* Mg4Se3S in R3m, (11-20) surface: r2SCAN E_vac − E_VBM 6.37 eV
* ZnIn2GeN4 in Pmn2_1, (110) facet: r2SCAN E_vac − E_VBM 5.38 eV
* HgCd4Te5 in R3m, (11-20) facet: r2SCAN+rVV10 E_vac − E_VBM 5.40 eV
* Y5Re2O12 in C2/m, (11-2) facet: r2SCAN E_vac − E_VBM 3.65 eV
* AgHg2InS4 in I-42m, (001) facet: r2SCAN+rVV10 E_vac − E_VBM 5.73 eV
* indium(I) tetrafluoroborate in Pnma, (001) facet: r2SCAN+rVV10 E_vac − E_VBM 6.87 eV
* iron diarsenide in Pnnm, (010) facet, no spin: r2SCAN E_vac − E_VBM 5.15 eV
* aragonite-type strontium carbonate, (101) facet: r2SCAN+rVV10 E_vac − E_VBM 5.55 eV
* rock-salt lead(II) selenide in Fm-3m, (100) facet: r2SCAN+rVV10 E_vac − E_VBM 4.59 eV
* K2Cu2Te5 in Cmcm, (100) surface: r2SCAN E_vac − E_VBM 3.62 eV
* TlCuHfS3 in Cmcm, (010) facet: r2SCAN+rVV10 E_vac − E_VBM 3.97 eV
* Sr4GeN4 in C2/c, (021) facet: r2SCAN E_vac − E_VBM 1.87 eV
* Nd2NI3 in C2/m, (20-1) facet: r2SCAN+rVV10 (remark: 4f levels left out) E_vac − E_VBM 6.11 eV
* rock-salt SrSe in Fm-3m, (100) surface: r2SCAN E_vac − E_VBM 4.75 eV
* NiFeS4 in P2_1/c, (010) facet: r2SCAN E_vac − E_VBM 4.71 eV
* Ca2HfO4 in Pbca, (001) facet: r2SCAN E_vac − E_VBM 4.84 eV
* ilmenite-type MgGeO3 in R-3, (0001) surface: r2SCAN+U E_vac − E_VBM 5.84 eV
* GaTiTaO6 in P4_2nm, (110) facet: r2SCAN E_vac − E_VBM 7.94 eV
* chalcopyrite MgSiAs2 in I-42d, (110) surface: r2SCAN E_vac − E_VBM 5.47 eV
* SrZn2As2 in Pnma, (102) facet: r2SCAN E_vac − E_VBM 2.83 eV
* tantalum dioxide in P2_1/c, (001) facet: r2SCAN E_vac − E_VBM 4.51 eV
* La3AgSnSe7 in P6_3, (10-10) facet: r2SCAN+rVV10 E_vac − E_VBM 5.57 eV
* bismuth niobate in Cmc2_1, (010) facet: r2SCAN E_vac − E_VBM 6.90 eV
* Tl2Ti4O9 in C2/m, (100) facet: r2SCAN E_vac − E_VBM 5.78 eV